PbBi<sub>2</sub>Nb<sub>2</sub>O<sub>9</sub> (lead bismuth niobate) (space group No. 36) | r2SCAN shifted to the HSE06 gap | n<sub>a</sub>(589 nm): 2.42 | n<sub>b</sub>(589 nm): 2.45 | real part of the refractive index for E ∥ c at 589 nm: 2.41
GaCu<sub>2</sub>SmSr<sub>2</sub>O<sub>7</sub> (space group No. 46) | r2SCAN shifted to the HSE06 gap | n<sub>a</sub>(589 nm): 1.95 | n<sub>b</sub>(589 nm): 2.39 | real part of the refractive index for E ∥ c at 589 nm: 2.37
C<sub>10</sub>H<sub>16</sub>N<sub>4</sub>Se<sub>3</sub> (space group No. 4) | r2SCAN+rVV10 shifted to the HSE06 gap | n (λ = 589 nm, E at 42° to a): 1.78 | n<sub>b</sub>(589 nm): 1.96 | 589 nm refractive index for polarization 32° off the c-axis: 2.14
CaAgC<sub>2</sub>O<sub>6</sub> (space group No. 15) | r2SCAN shifted to the HSE06 gap | n<sub>b</sub>(589 nm): 1.49 | n (λ = 589 nm, E at 11° to a): 2.28 | 589 nm refractive index for polarization 29° off the c-axis: 3.83
Ga<sub>2</sub>RbCsAs<sub>2</sub>O<sub>7</sub> (space group No. 44) | r2SCAN shifted to the HSE06 gap | n<sub>a</sub>(589 nm): 1.74 | n<sub>b</sub>(589 nm): 1.70 | real part of the refractive index for E ∥ c at 589 nm: 1.75
C<sub>4</sub>H<sub>16</sub>N<sub>2</sub>O<sub>8</sub>S<sub>2</sub>Zn (space group No. 12) | r2SCAN+rVV10 shifted to the HSE06 gap | 589 nm refractive index for polarization 14° off the c-axis: 1.54 | n<sub>b</sub>(589 nm): 1.55 | n (λ = 589 nm, E at 43° to a): 1.55
Pu<sub>3</sub>AgRb<sub>2</sub>O<sub>12</sub> (space group No. 166) | r2SCAN shifted to the HSE06 gap | refractive index perpendicular to the c axis at 589 nm: 2.66 | real part of the refractive index for E ∥ c at 589 nm: 2.38
Gd<sub>2</sub>SeCl<sub>4</sub> (space group No. 15) | r2SCAN shifted to the HSE06 gap | n<sub>b</sub>(589 nm): 2.05 | n (λ = 589 nm, E at 6° to a): 2.07 | refractive index (589 nm, nearly ⊥ ab plane): 2.13
ScPdZnO<sub>4</sub> (space group No. 15) | r2SCAN shifted to the HSE06 gap | n<sub>b</sub>(589 nm): 2.57 | n<sub>a</sub>(589 nm): 2.70 | RI (λ = 589 nm, ⊥ ab plane): 3.09
BiCmO2Cl2 (space group P4mm) | r2SCAN shifted to the HSE06 gap | refractive index perpendicular to the c axis at 589 nm: 2.30 | real part of the refractive index for E ∥ c at 589 nm: 2.23
CaB12C2 (space group Imma) | r2SCAN shifted to the HSE06 gap | n<sub>a</sub>(589 nm): 2.82 | n<sub>b</sub>(589 nm): 2.81 | real part of the refractive index for E ∥ c at 589 nm: 2.89
C3H7CoNO7 (space group P212121) | r2SCAN+U+rVV10 shifted to the HSE06 gap | n<sub>a</sub>(589 nm): 1.60 | n<sub>b</sub>(589 nm): 1.60 | real part of the refractive index for E ∥ c at 589 nm: 1.56